In the lab, BaAl2S4 (cubic, Pa-3) shows a band gap of 4.1 eV. We ran revPBE0 on BaAl₂S₄ (space group Ama2, orthorhombic) and found that its theoretical smallest direct gap is 5.304 eV. We ran HSE on AgCdInS₃ (space group Cm, monoclinic) and found that its theoretical smallest direct gap is 1.275 eV.